DFT results

| compound | case | functional | remark | reaction energy for separately adsorbed reactants and products [eV] |
|---|---|---|---|---|
| bromine loss from adsorbed CH3Br (CH3Br* → CH3* + Br*) on the Mo/Si-terminated (110) slab of tetragonal MoSi2 | - | RPBE//rev-vdW-DF2 | not checked against measurements | -0.95 |
| dissociation of adsorbed AlF2I into AlFI* and F* on Al-terminated ZrAl3(110) (D0₂₃ structure) | - | r2SCAN+rVV10//rev-vdW-DF2 | this method puts whole depositions too far uphill | 0.31 |
| reaction Al(iPr-amd)* → Al* + iPr-amd* on Al-terminated NiAl(100) | iPr-amd: N,N'-diisopropylacetamidinate | RPBE//rev-vdW-DF2 | this method puts whole depositions too far uphill | -1.21 |
| the reaction CF3C(O)O* → CF2C(O)O* + F* on Ir(111) precovered with 5.8 O per nm² | 1.03 nm² cell | optB88-vdW//rev-vdW-DF2 | not checked against measurements | 0.63 |
| decomposition of surface-bound HCHO to surface-bound CH2 and O on Mo(110) with 2.9 coadsorbed (CH3)3CN per nm² | A = 1.75 nm² | r2SCAN+rVV10//rev-vdW-DF2 | not checked against measurements | -1.87 |
| reaction Hf(NH3)Cp2Cl2* → Hf(HCl)(NH2)Cp2Cl* on Hf/N-terminated HfN(100) | - | optB88-vdW//rev-vdW-DF2 | this method puts whole depositions too far uphill; an adsorbate's ring lies on the surface, and has nearly left its metal | -0.21 |
| elementary step RuCl2(CO)2* → RuCl2(CO)* + CO* on RuAl(110) with mixed Al/Ru termination | - | RPBE//rev-vdW-DF2 | this method puts whole depositions too far uphill | -0.29 |
| reaction CH3OH* → CH3* + OH* on Ru(0001) precovered with 1.9 (MeCp) per nm² | A = 1.59 nm² | r2SCAN+rVV10//rev-vdW-DF2 | not checked against measurements | -1.12 |